DFT results

We ran DFT-r2SCAN on a C-on-Si antisite defect adjacent to vanadium replacing Si in 4H-SiC (4H polytype, charge 0, C1 symmetry, local vibrational mode: the 6th highest of 6, mostly of atoms other than the defect's C, in a phonon gap) (remark: its lab check passed, but had no case like this) and found that its harmonic isotopic shift Δν relative to ¹²C on ¹³C labeling of the defect's C atom is -0.8 cm^-1. When Si replacing Hf adjacent to Si replacing Hf (SiHf–SiHf) in o-HfO₂ (Pca2₁) (charge -2, C1 symmetry, local vibrational mode: the 5th highest of 7) is calculated with DFT-r2SCAN (remark: its lab check passed, but had no case like this; may lie within the host's longitudinal optical band), the harmonic isotope shift for ²⁸Si → ³⁰Si at both Si atoms of the defect is -2.5 cm^-1 and the harmonic wavenumber shift Δν for ¹⁸O-for-¹⁶O substitution at a neighboring oxygen atom is -5.7 cm^-1. When B on Ga's site next to Be on Ga's site in wurtzite GaN (P63mc) (charge 0, Cs symmetry, local vibrational mode: the 4th highest of 11) is calculated with DFT-r2SCAN (remark: may lie within the host's longitudinal optical band), the isotopic shift Δν in the harmonic approximation (¹⁰B relative to ¹¹B at the B atom of the defect) is 13.5 cm^-1.